Computed values

CaIrLa₂Mg (No. 123) was studied in r2SCAN meta-GGA, where its L* value equals 80, its a* equals -5, its b* equals 8 and its metric chroma C*ab equals 10.
Within r2SCAN meta-GGA, BaGe₆ (No. 63) is found to have a L* value of 78, an a* of -1, a b* of -4 and a metric chroma C*ab of 4.
Within r2SCAN meta-GGA, MoRh₇ (No. 225) is found to have a L* value of 90, an a* of 0.00, a b* of 1 and a metric chroma C*ab of 1.
Within r2SCAN meta-GGA, Rh₆SbW (No. 123) is found to have a L* value of 86, an a* of 0.00, a b* of 2 and a metric chroma C*ab of 2.
Within r2SCAN meta-GGA, NiPdCuGa (F-43m) is found to have a L* value of 79, an a* of -3, a b* of 4 and a metric chroma C*ab of 5.
Within r2SCAN meta-GGA, Hf₅Sb₂V (No. 140) is found to have a L* value of 76, an a* of 2, a b* of 2 and a metric chroma C*ab of 3.
Within r2SCAN meta-GGA, Ga₂Si₂Sr (No. 164) is found to have a L* value of 73, an a* of 5, a b* of -10 and a metric chroma C*ab of 11.
Sr2CdZn4Sn3 (P-4m2) was studied in r2SCAN meta-GGA, where its L* value equals 80, its a* equals -1, its b* equals 1 and its metric chroma C*ab equals 1.